With DFT-HSE06, we obtain for W₂NiIr₃Co₂ in Pm a calculated bandgap energy of 0.00 eV.

With DFT-r2SCAN, we obtain for the neutral Sn vacancy (V_Sn) (next to 2 S and 4 Te) in HfSnS₂Te₂ in Cm (36-atom cell) an average nearest-neighbor outward relaxation at the defect site of -0.136 Å and a displacement d_max of the most displaced host atom of 1.067 Å.

With DFT (LDA), we obtain for the (010) surface of CaMnF6 in C2/m (5.7 Å film) (remark: doubtful: it includes the strain energy of another functional's geometry) a specific surface energy of 0.60 J/m².

With MS0, we obtain for PtSnS in Pca2₁ (remark: doubtful: it includes the strain energy of another functional's geometry) an E_form of -0.58 eV per atom.

Calculations on HfZrTi₆Pd₈In₄Sb₄ in C2 with HSE12 (remark: doubtful: it includes the strain energy of another functional's geometry) yield a ΔH_mix relative to ZrTi₃Pd₄In₂Sb₂ (C2) and HfTi₃Pd₄In₂Sb₂ (C2) of 0.008 meV per atom.

With DFT-HSE06, we obtain for the (010) facet of CuHg₂InSe₄ in Cm (6.3 Å film) a calculated lowest direct band-gap energy E_dir of 1.563 eV.

With MS-PBEl, we obtain for Rh₂NiAl₃ in P2/m a calculated bandgap energy of 0.00 eV.

Calculations on a Sb dopant on a Si site (Sb_Si) (site 5 of 10) in Si₅C in Cm (5% Sb) with DFT-r2SCAN yield a N(E) within ~0.4 eV of E_F of 0.083 states/eV per atom.

With WC, we obtain for the neutral Pt vacancy (V_Pt) (site 1 of 3) in Ca₂Pt₄ZnSi₃ in P4̄m2 (40-atom cell, from the pure elements) (remark: doubtful: it includes the strain energy of another functional's geometry) a formation energy of 1.86 eV.

With DFT-r2SCAN, we obtain for MgAg₂SiTe₃S in Cm a bulk modulus B_0 of 46 GPa.

Calculations on the (010) facet of Y₂ZnSn in P2₁/m (4.2 Å film) with PET-OMat-S (machine-learned potential) yield a specific surface energy of 1.02 J/m².

With HSE12s, we obtain for the (10-10) surface of YSc2Al6 in P6/mmm (20.1 Å film) a N(E) within ~0.2 eV of E_F of 0.374 states/eV per atom.